Crystal & System & Method & Remark & Isotropic ¹⁷⁷Hf hyperfine coupling a [MHz] & Axial ¹⁷⁷Hf hyperfine coupling b (A∥ = a + 2b) [MHz] \\
\hline
monoclinic hafnium(IV) oxide & nitrogen dopant on an oxygen site (N_O), charge +2, spin 1/2, on the O site with 3 Hf at a mean 2.08 Å, about C1 symmetry, nucleus: Hf with 6 O at 2.05 to 2.23 Å and 1 N at 2.24 Å, 2.24 Å from the atom with the most spin & HSE & the isotropic part lacks core polarization & -15.8 & -0.85 \\